[DFT-PBE] tetragonal Ta2Mo2GeSi7 (space group P4mm): formation energy per atom = -0.40 eV per atom
[AM05] cubic HfSi2 (hafnium disilicide) (space group Fm-3m): formation energy per atom = 0.19 eV per atom
[PET-OMAD-S (machine-learned potential)] In2GaSb3 (space group P3m1): formation energy per atom = -0.07 eV per atom
[PBE+U] tetragonal Rb2KNi3F9 (space group P4/mmm): formation energy per atom = -2.65 eV per atom
[DFT-PBE] orthorhombic YFe6Ge6 (space group Cmcm): formation energy per atom = -0.28 eV per atom
[PET-OMat-S (machine-learned potential)] hexagonal Pt2Cu3 (space group P6_3/mmc): formation energy per atom = 0.29 eV per atom
[DFT-PBE] TlNaO (space group P4/nmm): formation energy per atom = -0.70 eV per atom
[revPBE] tetragonal GeSi9 (space group I-4) (remark: doubtful: it includes the strain energy of another functional's geometry): formation energy per atom = 0.02 eV per atom
[PET-MAD-S 1.6+D3(BJ) (machine-learned potential)] SnSiSSe3 (space group P3m1): formation energy per atom = -0.40 eV per atom
[MACE-MPA-0 (machine-learned potential)] rhombohedral Pb5Zr3Hf2O15 (space group R3m): formation energy per atom = -2.65 eV per atom
[DFT-r2SCAN] YAl3C3 (space group P63/mmc): formation energy per atom = -0.50 eV per atom
[DFT-PBE] tetragonal GaAlN2 (space group P4/mmm): formation energy per atom = -0.56 eV per atom